Simulation summary

1. MnFeNi [No. 44]: GGA-PBEsol (remark: doubtful) volume 10.1 A^3/atom
2. Pt3Cd3Ga2 [No. 6]: GGA-PBEsol average DOS within approximately ±0.2 eV of the Fermi level 0.414 states/eV per atom
3. FePtNi2 [No. 12]: GGA-PBEsol (remark: doubtful: it includes the strain energy of another functional's geometry) enthalpy of formation -0.05 eV atom⁻¹
4. MgSiN2 [P3m1], at 12 GPa: PW91 frequency of the lowest Γ-point optical mode (negative values denote imaginary frequencies) 183.8 cm-1